DFT results

- Al_In near the a-Al2O3/a-In3GaZn2O8 interface, 2.3 Å into the amorphous In3GaZn2O8 from interface 1: TASK (remark: one site in one model; one charge is only metastable; the glass itself may hold the carrier; involves a charge at which the stack's own anions bond to each other; the same calculation in HSE06 missed its lab check) (+2/+1) charge transition level above the a-In3GaZn2O8 VBM -0.21 eV, (+2/0) charge transition level above the a-In3GaZn2O8 VBM -0.17 eV
- interstitial gallium near the interface between amorphous HfO2 and the underlying amorphous In3GaZn2O8, 3.5 Å into the amorphous HfO2 from interface 1, bonded to 5 O at charge +3, bonded to 1 Hf + 3 O at charge +1: TASK (remark: one site in one model; a metastable level in HSE06; not converged with the cell's size; the same calculation in HSE06 missed its lab check) (+2/+1) charge transition level above the a-In3GaZn2O8 VBM 1.71 eV